Crystal, Symmetry, System, Theory, Remark, Magnetic moment of the gallium atom on the lattice site closest to the fault [μB], Local magnetic moment on Ga in the bulk-like region away from the fault [μB]
ruthenium aluminide, "Pm-3m, no. 221", "Al-site Ga at the (110) generalized stacking fault, at the energy maximum along the [001] slip path,", DFT-r2SCAN, this method probably overstates the magnetism, 0.00, 0.00